When cubic Ga3BN4 (space group P-43m) is calculated with LDA, the energy of mixing ΔE_mix (reference states: BN and GaN, both in space group F-43m) is 202.1 meV/atom.